r2SCAN gives substitutional indium on the boron site (next to 2 C) in rhombohedral B$_{13}$C$_{2}$ (1 out of 26) a density of states within about 0.4 eV of the Fermi level of 0.114 states/eV per atom.
HSE12s gives a neutral barium vacancy in BaZn$_{3}$Ga (I4mm) (25-atom host supercell) a density of states within about 0.4 eV of the Fermi level of 0.459 states/eV per atom.
r2SCAN gives Hf2Zr2FeNiAs2 (Pm) a density of states within about 0.4 eV of the Fermi level of 0.675 states/eV per atom and an energy of mixing from Zr4FeNiAs2 and Hf4FeNiAs2 in the Pm structure of 1.884 meV/atom.
r2SCAN+D3(BJ) gives a neutral Hf-on-Ti antisite (site 2 of 2) in HfTi4MoN6 (C2/m) (36-atom cell) a density of states within about 0.4 eV of the Fermi level of 0.369 states/eV per atom.